Computed values

Mn3W2Cl12 [P31m] by r2SCAN+U+rVV10 -> total magnetic moment per atom 0.3 Bohr magnetons per atom
LiFeAlH6 [R3] by r²SCAN -> calculated band gap Eg 2.6 eV